Simulation summary

## bilayer of GaSe-type GaInS2 (S-Ga-In-S from the bottom) on SnS2 with its upper layer shifted 5/12 of the cell's long diagonal from AbC CaaC stacking, A/B/C positions listed from the lowest plane, anions capitalized, commensurate cell from straining to a common lattice, AbC AbbA is at 1/3
r2SCAN+rVV10 results
remark: not checked against measurements
energy relative to AbC AbbA stacking: 9.11 meV per unit cell
d_int (distance between the layers' facing atomic planes): 3.156 angstrom
electrostatic potential of the top vacuum region relative to the bottom one: -403.5 mV